First-principles data

According to r²SCAN, the ordered Sn0.5Si0.5F3(111) surface in Fm-3m, #225 (top layer a half-occupied layer of Sn, then 3 F) has a surface formation energy of 0.06 J m-2.
According to r²SCAN with HSE06 band edges, C on O's site in Al2O3 in Pbcn (site 8d at 0.15 0.39 0.4) has a zero-phonon line energy E_ZPL for capture of an electron by the defect with charge +1 of 4.02 eV, a reorganization energy for electron capture by the q = +1 defect of 1.59 eV, a mean phonon energy of the q → q − 1 electron-capture transition with q = +1 of 91 meV, a classical electron capture barrier for charge state +1 of 0.93 eV, a peak photon energy emitted if electron capture by the +1 charge state is radiative of 2.43 eV and an emission linewidth at 300 K for electron capture by the +1 charge state of 0.92 eV.
According to r²SCAN with HSE06 band edges, nitrogen on the zinc site in ZnCN2 in I-42d, #122 (in equilibrium with the host's decomposition products) has a formation energy at the VBM for charge state +2 of 5.69 eV, a formation energy at the VBM for charge state +1 of 5.48 eV, a formation energy at the VBM for charge state 0 of 6.02 eV and a formation energy at the VBM for charge state -1 of 7.64 eV.
At the r²SCAN level, the hafnium–vacancy complex (Hf_Si–v_Si) in β-Si3N4 in P6_3/m, #176 (remark: Hf_Si–v_Si(0) can rearrange into a lower defect; the host may rearrange around Hf_Si–v_Si(0); Hf_Si–v_Si can rearrange into a lower defect; v_Si can rearrange into a lower defect) shows a binding energy E_b (Hf_Si^{0} + v_Si^{0} ⇌ (Hf_Si-v_Si)^{0}, energy released on pairing) of 1.88 eV.